{"formula": "Zr4AuZn", "sg": "P4/mmm, No. 123", "xc": "r2SCAN", "N(E_F) with SOC [per eV per atom]": 0.76}
{"formula": "Zr6CoAu2", "sg": "P-62m", "xc": "r2SCAN", "N(E_F) with SOC [per eV per atom]": 1.22}
{"formula": "Sr3Ce2PaN6", "sg": "C2/m, No. 12", "xc": "r2SCAN", "N(E_F) with SOC [per eV per atom]": 0.64}
{"formula": "Sr2Au4Zn3Sn", "sg": "P-4m2, No. 115", "xc": "r2SCAN", "N(E_F) with SOC [per eV per atom]": 0.34}